DFT results

Calculations on substitutional Sb on Si sites at the (114)[1-10] symmetric tilt grain boundary of C11b-WSi2 (one solute per 0.82 nm² of GB, occupying the Si site that is most compressed) with r²SCAN (remark: not checked against measurements) yield an E_seg relative to a substitutional site in bulk WSi2 (negative if bound) of 0.32 eV.

With r²SCAN, we obtain for substitutional Al on an W site at the coincidence interface between tetragonal WSi2(110) and Si-terminated cubic 3C-SiC(111) (one solute per 0.71 nm² of interface, lattice-matched at 4:9 surface cells with a 0.2° twist, mismatch strain of -1.7% and -2.5% taken up by SiC) (remark: not checked against measurements; an idealized interface, with no sites tried inside the SiC) a segregation energy at the most stable site, relative to a substitutional site in bulk WSi2 (negative = favorable segregation) of -2.01 eV.

With r²SCAN, we obtain for carbon on Si sites in the tetragonal WSi2(110) / Ta-terminated WC-type TaN(0001) coincidence interface (solute replacing Si, d = 0.3 Å from the interface plane, solute density 1/0.71 nm⁻², coincidence cell 4:9, twist 0.2°, ε(TaN) = 3.1%, 2.3%) (remark: not checked against measurements; an idealized interface, with no sites tried inside the TaN; the solute relaxes over 1 Å off that site) an E_seg relative to a substitutional site in bulk WSi2 (negative if bound) of -2.11 eV.